First-principles data

compound  space group  experimental value  functional  remark  ΔE_f [eV per atom]
CsLiO  P6₃/mmc, No. 194  -  optB88-vdW  -  -1.57
ordered ReSe₀.₅Te₁.₅  P3m1, No. 156  -  PBE+D3(BJ)  -  0.15
Sc₂Ge₂Se₅  P3̄m1, No. 164  -  rVV10  -  -1.01
SnZnO2  P4/nmm  -  DFT (PBE)  doubtful: it includes the strain energy of another functional's geometry  -1.18
CaSrHfZrO₆  F4̄3m, No. 216  -  DFT (PBE)  -  -3.34
In2TeSe  P3m1  -  rev-vdW-DF2  -  -0.37
Ge₂SbAsTe₅  P3m1, No. 156  -  DFT (LDA)  doubtful: it includes the strain energy of another functional's geometry  -0.06
zinc-blende mercuric oxide  -  HgO (red, orthorhombic, Pnma): formation enthalpy -0.4701 eV/atom (298.15 K)  PBE+D3(BJ)  -  -0.20
TaNbP2  Pmm2  -  DFT (PBE)  -  -0.99
ordered Hf₀.₄Zr₀.₆Se₂  C2/m, No. 12  -  DFT (PBEsol)  doubtful: it includes the strain energy of another functional's geometry  -1.09
RuIrCo  P3m1, No. 156  -  MACE-MPA-0 (machine-learned potential)  -  0.10
LiHgFeF₆  P3̄1c, No. 163  -  PBE+U  -  -2.48